According to LAK on r²SCAN geometries, a Zn atom (bonded to 4 O at 1.92 to 2.12 Å) in amorphous InGaZnO4 generated with a cooling rate of 270 K/ps (defect-free, quenched sample 5) (remark: such values missed their lab check; a learned potential made the glass) has a ⁶⁷Zn NQCC (C_Q) of 25.3 MHz.

According to LAK on r²SCAN geometries, a Ga atom (bonded to 4 O at 1.81 to 1.89 Å) in amorphous gallium-zinc oxide (5:1 Ga:Zn) (defect-free, quenched sample 2) (remark: such values missed their lab check; a learned potential made the glass) has a C_Q (e²qQ/h) of ⁷¹Ga of 30.4 MHz.

According to optB88-vdW//rev-vdW-DF2, pyrite-type PtP2 (Pa-3) (remark: not checked against measurements) has an enthalpy of formation (from solid Pt and black phosphorus) of -0.69 eV per atom.

At the optB88-vdW//rev-vdW-DF2 level, the reaction Ru(acac)2(CO)2(g) + 5 H2(g) → Ru(s) + 6 CO(g) + 6 CH4(g) (acac: acetylacetonate) (remark: this method missed its lab check, putting depositions too far uphill) shows an E_elec(products) − E_elec(reactants) of 2.01 eV, a free energy of reaction, ΔG_r, at 200 °C and a partial pressure of 1 bar for each gas of -2.64 eV, a free energy of reaction, ΔG_r, at 300 °C and a partial pressure of 1 bar for each gas of -3.63 eV and a free energy of reaction, ΔG_r, at 400 °C and a partial pressure of 1 bar for each gas of -4.59 eV.

According to G0W0@r²SCAN + r²SCAN relaxation energies, C_N in w-AlN (remark: the host's gap may be too narrow; not converged with the cell's size; not checked against measurements) has a trap level E_t − E_v (0/-1) of 2.01 eV.

At the RPA@PBEsol//r²SCAN+rVV10 level, CF2/m-HfO2(-111) (clean surface) (coverage 0.76 per nm², intact) (remark: not checked against measurements; at best metastable, as a reacted form is lower in r2SCAN+rVV10) shows an adsorption energy, defined as E(adsorbate/surface) − E(surface) − E(free adsorbate) of -1.58 eV.

At the LAK with a full core hole on r²SCAN geometries level, an O atom (neighbours Ga at 1.89 Å (which has 5 O), Ga at 1.92 Å (4 O), In at 2.26 Å (6 O), In at 2.26 Å (5 O)) in amorphous In-Ga oxide (In:Ga = 1:1) (defect-free, quenched sample 4, 1 eV broadening, energy scale calibrated to ZnO's measured peak) (remark: such values missed their lab check; a learned potential made the glass) shows a leading-edge position of the O K-edge XAS at σ_abs = 0.25 Mb of 532.45 eV, an O K-edge XAS centroid (528–548 eV) of 538.56 eV, a X-ray absorption peak energy E_p (O K edge, 1st of 3 peaks) of 533.5 eV, an O K-edge absorption peak energy (2nd of 3 peaks) of 535.1 eV and an O K-edge photoabsorption peak location (no. 3 of 3) of 537.1 eV.

According to r²SCAN+rVV10, vacancy-compensated ZrO2:La (space group P42/nmc, 12.5 at.% La on a cation basis, 3.12% of O sites empty, dopants successively filling neighboring cation planes ⊥ b of the polar phase) (stress-free, Zr28La4O62 cell) (remark: this method missed its lab check; the tetragonal cell is distorted, and is tetragonal only on average) has an energy relative to the polar o-phase (Pca2_1) of -37.7 meV per formula unit.

According to r²SCAN+rVV10, the short-circuited Pd/PbTiO3/Pd heterostructure (tetragonal P4mm film, all layers (001)-oriented) (17 cation planes thick, ending in PbO, fcc Pd strained to fit the film, abrupt single-domain model, planes counted from the interface that the polarization points away from) (remark: not checked against measurements) has an average Bader charge of the cations in cation plane 13 of 1.43 e, an average Bader charge of the cations in cation plane 14 of 2.30 e, an average Bader charge of the cations in cation plane 15 of 1.43 e, an average Bader charge of the cations in cation plane 16 of 2.29 e and an average Bader charge of the cations in cation plane 17 of 1.13 e.

According to LAK + Landauer transport, the Σ5 (310)[001] symmetric tilt grain boundary in fluorite CoSi2 (remark: the same calculation in r2SCAN missed its lab check on pure metals' clean boundaries; a lower structure may exist) has a RA of 2.48 fΩ m², an average electron reflection coefficient of 66.1 % and an areal Landauer conductance of 0.2665 ×10¹⁵ S/m².

According to rev-vdW-DF2//r²SCAN+rVV10, the reaction N-[C2H6ClSi]* + HfCl4 → N-HfCl3* + [C2H6ClSi]Cl at a full inhibitor layer of dichlorodimethylsilane (bound by SiMe2Cl2 + H* → SiC2H6Cl* + HCl; 2.6 per nm²) on amorphous Si3N4 with surface densities of 4.3 NH2 and 4.3 NH per nm² (1.16 nm² cell) (remark: not checked against measurements; its edge-sharing tetrahedra may be unusually reactive; one patch of a glass that a learned potential made; the slab has a lower form) has an energy change of reaction from isolated reactants to adsorbed products of 0.59 eV and an overall reaction energy, separated reactants to separated products of 0.74 eV.

At the harmonic transition-state theory on r²SCAN+rVV10//rev-vdW-DF2 level, the reaction CH2CCHCCH2* → CH2CCHCCH* + H* on Al/Ni-terminated NiAl(110) (remark: the same calculation in rev-vdW-DF2 missed its lab check on barriers) shows a log₁₀ of the forward rate constant k_f (s⁻¹) at 200 °C of 3.0, a log₁₀ of the forward rate constant k_f (s⁻¹) at 300 °C of 4.8, a log₁₀ of the forward rate constant k_f (s⁻¹) at 400 °C of 6.0 and a log10 of the backward rate constant in site⁻¹ s⁻¹ at 300 °C and unit coverages of 4.6.

According to ωB97X-D3(BJ), gaseous GaH(OiPr)⁺ (singlet, cation of: hydrido(isopropoxo)gallium) has an E_ZPE of 2.866 eV.

According to DD-PBE0 on HSE06 geometries, Cu_Si in quartz (SiO2) (P3_221) (charge -2, spin 1/2, about C2 symmetry, nucleus: O with 1 Si at 1.56 Å and 1 Cu at 1.92 Å, 1.92 Å from the atom with the most spin, mean of 2 alike) has a ¹⁷O hyperfine coupling (A_xx + A_yy + A_zz)/3 of -25.2 MHz, an A_dip(¹⁷O) (A∥ = A_iso + 2A_dip) of -5.16 MHz, an electric quadrupole interaction constant eQV_zz/h of O-17 of -3.28 MHz and a net unpaired spin inside the atomic Voronoi polyhedron of 0.024 electrons.

At the HSE06 (partly with r²SCAN force constants) + T-matrix and Boltzmann transport level, Co on C's site in 3C-SiC (F-43m) (charge +1, Co relaxed off the site, like an interstitial beside a vacancy, no free-carrier scattering, 1e20 defects/cm³) (remark: the same calculation in r2SCAN missed its lab check on dopants that give free carriers; the defect's scattering is probably a little low; may not be converged in the phonon mesh; from a small supercell, whose images affect the defect strongly; rough, as a distortion around the defect is nearly unstable) shows a lattice contribution to thermal conductivity at 300 K including boundary scattering with L_b = 20 nm of 27.4 W m-1 K-1, a lattice contribution to thermal conductivity at 300 K including boundary scattering with L_b = 100 nm of 53.6 W m-1 K-1 and a lattice contribution to thermal conductivity at 300 K including boundary scattering with L_b = 1000 nm of 81.3 W m-1 K-1.

At the HSE06 level, interstitial H near the interface of orthorhombic Hf0.5Zr0.5O2(100) on amorphous SiO2 (4.1 Å into the orthorhombic Hf0.5Zr0.5O2 from interface 2, bonded to 1 O at charge +1, bonded to 1 Hf + 2 Zr at charge -1) (remark: one site in one model; a metastable level; the H stays a proton, with its electrons on the stack's own atoms; this method missed its lab check; includes rebonding) shows a vertical level above valence band of orthorhombic Hf0.5Zr0.5O2 (charge 0 to -1) of 5.71 eV, a relaxation energy after the vertical transition from charge 0 to -1 of 3.13 eV, a vertical level above valence band of orthorhombic Hf0.5Zr0.5O2 (charge -1 to 0) of 0.43 eV, a relaxation energy after the vertical transition from charge -1 to 0 of 2.15 eV and a configuration coordinate displacement ΔQ for the 0/-1 transition of 10.0 amu^½ Å.

According to scalar-relativistic CCSD(T), an isolated pair of neutral Zr and Rh atoms (lowest electronic state found, head-on collision, by centre-of-mass energy) (remark: not checked against measurements) has a turning-point distance for a collision energy of 1000 eV of 0.675 angstrom and a turning-point distance for a collision energy of 3000 eV of 0.4781 angstrom.

At the B2GP-PLYP-D3(BJ)//ωB97X-D3(BJ) level, gaseous WF3 (name: tungsten trifluoride) (remark: the doublet is spin-contaminated, so the true gap may differ much; a ground state's spin is unsure) shows a relative electronic energy of the doublet state (quartet = 0) of 0.24 eV.

At the CCSD(T)//ωB97X-D3(BJ) level, the reaction CoF2Cl(g) → CoF2(g) + Cl(g) (remark: not checked against measurements) shows a dissociation energy at 0 K of 2.01 eV.

According to transition-state theory on PBEsol with r²SCAN+rVV10's prefactor, an isolated Mo adatom on a pseudomorphic Pt monolayer on Ir(111) (remark: not checked against measurements; functionals disagree on its spin; the added element's arrangement is assumed) has a single-path hopping rate in the most favorable direction at 25 °C of 3.9e+08 s⁻¹, a single-path hopping rate in the most favorable direction at 100 °C of 2.2e+09 s⁻¹, a single-path hopping rate in the most favorable direction at 250 °C of 1.5e+10 s⁻¹ and a single-path hopping rate in the most favorable direction at 400 °C of 4.5e+10 s⁻¹.

According to B3LYP-D4/C-PCM, the intermediate in the aqueous oxidation of the Si-Ge bond of Si(OSiH3)2(GeH3)-GeH3 (a cluster model of SiGe under its native oxide) by H2O2 (3 further explicit waters, etchant at 1 mol/L, multistep oxidation; at this point: adduct) has a Si–Ge_LG distance (LG: leaving group) of 2.412 angstrom.

According to ωB97M-V//ωB97X-D3(BJ), the gas-phase electron-impact dissociative ionization HfCl3(NSi2H6) + e⁻ → HfCl2(NSi2H6)⁺ (rearranged) + Cl + 2e⁻ (remark: not checked against measurements) has a thermochemical reaction threshold ΔE(0 K) of 11.56 eV.

At the PBEsol on rescaled r²SCAN geometries level, an unsupported (111) film with a thickness of 1.8 nm, made of AlRh (Pm-3m) (21 atomic layers, both faces Al-terminated, 300 K, current along [10-1]) (remark: not checked against measurements) shows a Sharvin conductance per unit width of 10.6 G₀/nm, an area-specific ballistic conductance G_bal/A of 0.454 ×10¹⁵ S/m², a ballistic conductance per unit area normalised by its bulk value of 1.07 and a σ/σ_bulk (same constant τ) of 0.788.

At the r²SCAN+rVV10//rev-vdW-DF2 level, the reaction Al(CH3)2Cl* → Al(CH3)2* + Cl* on Al-terminated γ-TiAl(110) precovered with 8.8 Cl per nm² (1.37 nm² cell) (remark: the same calculation in rev-vdW-DF2 missed its lab check on clean surfaces' barriers; the barrier may be far too high, as the path may not begin at the reactant's lowest pose; the surface itself rearranges; counts from the reactant's rearranged layer; the search may have missed a lower arrangement of the layer; may include a further rebuilding of the surface; the layer is metastable; getting through the layer probably has a higher barrier; the slab's lower magnetic state isn't used; it binds differently on the clean surface) shows a ΔE_TS relative to the clean surface (gas-phase reference for both) of 1.83 eV.